First-principles data

Calculations on BaTl$_{2}$Cl$_{4}$ (I4/mmm) with r2SCAN+rVV10 yield a net magnetic moment of 0.00 μB per atom.

With PBE+D3, we obtain for C3H4SeS (P-1) a net magnetic moment of 0.00 μB per atom.